According to PBEsol+DMFT at 600 K, MnNbO3 (Im-3) (double counting: following, kelvin: 600) has a DMFT lasting moment m averaged over the Mn sites of 4.8 Bohr magnetons.